Task: estimate the PBEsol result for B segregant at the Al-terminated Cu(111)/α-Al$_2$O$_3$(0001) coincidence interface (one solute atom per 0.72 nm², matched at 13:4 surface cells, rotated by 13.9°, Al2O3 strained by -4.2% and -4.2%) (remark: not checked against measurements; an idealized interface, with no sites tried inside the Al2O3; the cell's two interfaces act on each other across the thin layer; a lower, rearranged form isn't counted).
Answer: E$_{seg}$ at the most stable segregation site, relative to an interstitial site in bulk Cu (negative if bound) -2.82 eV

Q: What does r²SCAN give for boron at the coincidence-lattice interface of copper (111) with the oxygen-terminated (0001) face of α-quartz SiO$_2$ (most stable interstitial site that displaces no host atom, one solute atom per 0.66 nm², matched at 4:1 surface cells, rotated by 0°, SiO2 strained by 2.8% and 2.8%) (remark: not checked against measurements; an idealized interface, with no sites tried inside the SiO2)?
A: The impurity segregation energy, bulk Cu interstitial site as zero (negative = exothermic segregation) is -2.14 eV.